1. orthorhombic Ti-Pt-Al compound Ti2PtAl3 (Cmmm, no. 65): PBEsol mean density of states in a window of roughly ±0.2 eV centred on EF 0.686 states/eV per atom, G_VRH 76.59 GPa, VRH-averaged elastic modulus E 195.3 GPa, ν_VRH 0.275, longitudinal sound speed in the polycrystalline material 6.031 km s⁻¹, isotropic aggregate VS 3.359 km s⁻¹
2. orthorhombic La-Rh-Sn compound La2RhSn4 (110) surface (Amm2, no. 38), d_slab = 8.1 Å: optB88-vdW mean density of states in a window of roughly ±0.2 eV centred on EF 0.692 states/eV per atom
3. BaZn2Bi2 (I4/mmm): HSE06 mean density of states in a window of roughly ±0.2 eV centred on EF 0.222 states/eV per atom
4. TaZn3 (P63/mmc), (10-11) surface, 9.4 Å film: HSE06 mean density of states in a window of roughly ±0.2 eV centred on EF 0.461 states/eV per atom
5. monoclinic Pd-Au-Cu compound Pd3AuCu (001) surface (C2/c, no. 15), d_slab = 8.9 Å: r2SCAN mean density of states in a window of roughly ±0.2 eV centred on EF 1.098 states/eV per atom
6. orthorhombic VTe5 (vanadium telluride) (Cmcm, no. 63), 2D slab, thickness 1 layer: rVV10 mean density of states in a window of roughly ±0.2 eV centred on EF 0.211 states/eV per atom, maximum local spin moment 1.244 Bohr magnetons
7. Heusler TiCo2Ge (110) surface, d_slab = 8.2 Å: LDA mean density of states in a window of roughly ±0.2 eV centred on EF 0.864 states/eV per atom, maximum local spin moment 0.001 Bohr magnetons
8. tetragonal Ti-Mo compound Ti4Mo (100) surface (I4/m, no. 87), d_slab = 3.6 Å: r2SCAN mean density of states in a window of roughly ±0.2 eV centred on EF 1.932 states/eV per atom
9. tetragonal ScPt2Si2 (scandium platinum silicide) (P4/nmm, no. 129): r2SCAN mean density of states in a window of roughly ±0.2 eV centred on EF 0.468 states/eV per atom
10. TaAlSi (P3212), (0001) surface, 13.5 Å film: PBEsol mean density of states in a window of roughly ±0.2 eV centred on EF 0.506 states/eV per atom
11. SmRh2Ge2 (I4/mmm), (100) surface, 8.2 Å film: PBEsol mean density of states in a window of roughly ±0.2 eV centred on EF 2.189 states/eV per atom, spin polarisation of the electronic states near the Fermi level 81.22 %, maximum local spin moment 5.708 Bohr magnetons
12. anti-NiAs-type rhodium monoboride (10-10) surface, d_slab = 11.6 Å: r2SCAN+rVV10 mean density of states in a window of roughly ±0.2 eV centred on EF 0.186 states/eV per atom
13. trigonal Ir-Rh compound Ir2Rh7 (P-31m, no. 162): LDA mean density of states in a window of roughly ±0.2 eV centred on EF 1.234 states/eV per atom
14. Ti3Rh4Au (R-3m), (10-10) surface, 6.3 Å film: WC mean density of states in a window of roughly ±0.2 eV centred on EF 0.827 states/eV per atom
15. rhombohedral Zr6InC (zirconium indium carbide) (R-3, no. 148): r2SCAN+SOC mean density of states in a window of roughly ±0.2 eV centred on EF 0.903 states/eV per atom
16. tetragonal LaCoSi3 (lanthanum cobalt silicide) (I4mm, no. 107): r2SCAN mean density of states in a window of roughly ±0.2 eV centred on EF 0.360 states/eV per atom
17. tetragonal SrRhGe3 (strontium rhodium germanide) (I4mm, no. 107): r2SCAN+SOC mean density of states in a window of roughly ±0.2 eV centred on EF 0.343 states/eV per atom
18. monoclinic Mn-Pt-Cu compound MnPt2Cu6 (100) surface (C2/m, no. 12), d_slab = 10.5 Å: r2SCAN (remark: not the ground state) mean density of states in a window of roughly ±0.2 eV centred on EF 0.384 states/eV per atom, spin polarisation of the electronic states near the Fermi level -6.90 %, maximum local spin moment 3.983 Bohr magnetons
19. tetragonal Mn-Ni compound Mn3Ni2 (001) surface (P4/mmm, no. 123), d_slab = 7.6 Å: HSEsol mean density of states in a window of roughly ±0.2 eV centred on EF 0.384 states/eV per atom, spin polarisation of the electronic states near the Fermi level -36.54 %, maximum local spin moment 4.008 Bohr magnetons
20. CaCuP2 (calcium copper phosphide), thin (100)-oriented layer, ≈10-Å-thick layer with the outermost Ca substituted by La, indices in the ordered crystal's lattice basis: HSEsol mean density of states in a window of roughly ±0.2 eV centred on EF 0.262 states/eV per atom, spin polarisation of the electronic states near the Fermi level 21.47 %, maximum local spin moment 0.053 Bohr magnetons
21. rhombohedral Ag-Cu compound Ag2Cu3 (10-11) surface (R-3m, no. 166), d_slab = 9.4 Å: MS-PBEl mean density of states in a window of roughly ±0.2 eV centred on EF 0.281 states/eV per atom
22. Hf-In compound HfIn2, thin (010)-oriented layer, thickness of about 14 Å, with substitution of the outermost In by Sn: PBEsol mean density of states in a window of roughly ±0.2 eV centred on EF 0.479 states/eV per atom
23. Zr2Ni3Sn2 (R3m), (11-20) surface, 4.3 Å film: r2SCAN mean density of states in a window of roughly ±0.2 eV centred on EF 1.107 states/eV per atom
24. rhombohedral Au-Ag-Sn compound Au2AgSn4 (10-11) surface (R-3m, no. 166), d_slab = 11.6 Å: PBEsol mean density of states in a window of roughly ±0.2 eV centred on EF 0.431 states/eV per atom
25. tetragonal La-Pd-Ga compound LaPd2Ga2 (P4/nmm, no. 129): PBEsol mean density of states in a window of roughly ±0.2 eV centred on EF 0.718 states/eV per atom
26. Sr2Mg6Zn3 (P-62m), (10-10) surface, 7.4 Å film: HSE06 mean density of states in a window of roughly ±0.2 eV centred on EF 0.705 states/eV per atom
27. tetragonal Lu-Pb compound LuPb2 (100) surface (I4/mmm, no. 139), d_slab = 9.6 Å: r2SCAN mean density of states in a window of roughly ±0.2 eV centred on EF 0.853 states/eV per atom
28. tetragonal Co-Pd-Ni compound Co2PdNi2 (101) surface (I4/mmm, no. 139), d_slab = 10.0 Å: r2SCAN mean density of states in a window of roughly ±0.2 eV centred on EF 0.879 states/eV per atom, spin polarisation of the electronic states near the Fermi level -66.97 %, maximum local spin moment 2.142 Bohr magnetons
29. Rh3Ga (Pm-3m), (111) surface, 8.8 Å film: r2SCAN+SOC mean density of states in a window of roughly ±0.2 eV centred on EF 1.142 states/eV per atom
30. monoclinic CoTi2S4 (cobalt titanium sulfide) (C2/m, no. 12), (100) surface plane, d_slab = 5.5 Å: HSE06 mean density of states in a window of roughly ±0.2 eV centred on EF 0.220 states/eV per atom, spin polarisation of the electronic states near the Fermi level 99.98 %, maximum local spin moment 0.923 Bohr magnetons
31. monoclinic CuNb2Se6 (copper niobium selenide) (C2/m, no. 12), 2D slab, thickness 1 layer: rVV10 mean density of states in a window of roughly ±0.2 eV centred on EF 0.399 states/eV per atom
32. orthorhombic Ag-Ga-Al compound Ag3GaAl2 (010) surface (Pmmn, no. 59), d_slab = 17.5 Å: PBEsol (remark: doubtful) mean density of states in a window of roughly ±0.2 eV centred on EF 0.245 states/eV per atom